First-principles data

When K₄H₂ClBr [P2/m, No. 10] (external pressure of 6 GPa) is calculated with r²SCAN, the static relative permittivity is 4.5.
When Mg₂CdZn₂O₅ [R-3m, No. 166] (+1.5% uniaxial deformation along [1-100]) is calculated with GGA-PBEsol (remark: doubtful: the result may have an error that comes from the set-up or the analysis), the lattice thermal conductivity (κxx + κyy + κzz)/3 at room temperature is 5.311 W/m·K, the 300 K lattice thermal conductivity (LTC) transverse to the c axis is 5.979 W/m·K, the lattice thermal conductivity in the c direction at room temperature is 3.976 W/m·K and the isotopically pure lattice thermal conductivity κ_pure at room temperature, averaged over x, y and z is 5.384 W/m·K.
When HfAu₂Zn [P4/mmm, No. 123] is calculated with HISS, the computed band gap is 0.00 eV.
We ran r²SCAN on Sr₃Hf₂TiPt₆ [Cmmm, No. 65] and found that its N(E) within ~0.4 eV of EF is 0.555 states/eV per atom, its max. Γ phonon freq. (computed cell) is 229.6 cm⁻¹ and its alloy formation enthalpy from the P4/mmm parent compounds SrHfPt₂ and SrTiPt₂ is 4.084 meV atom⁻¹.
When AgHS [Aem2, No. 39] is calculated with mBEEF, the computed Eg (direct) is 2.747 eV.
We ran GGA-PBEsol on Ti₆RuTe₂ [P-62m, No. 189] and found that its lowest q = 0 optical phonon frequency ν_opt (minus sign if imaginary) is 106.1 cm⁻¹.
We ran HSE on Ca₁₀CuAg [I4/mmm, No. 139] (biaxial ε∥ = -1.2%, (110) plane) and found that its N(E) within ~0.4 eV of EF is 0.806 states/eV per atom, its strain-induced change in total energy is 1.598 meV atom⁻¹ and its mean biaxial stress (tension positive) is -0.535 GPa.
We ran r2SCAN+SOC on TaNbW₆ [Cmmm, No. 65] and found that its cell volume per atom is 16.3 A^3/atom.